Simulation summary

According to r²SCAN, ZnAl2Se4 (space group P-42c) has a modulus of rigidity of 9 GPa and an elastic modulus (E) of 22 GPa.
At the r²SCAN level, Fe4TaTiGe2 (space group No. 123) shows a modulus of rigidity of 99 GPa and an elastic modulus (E) of 244 GPa.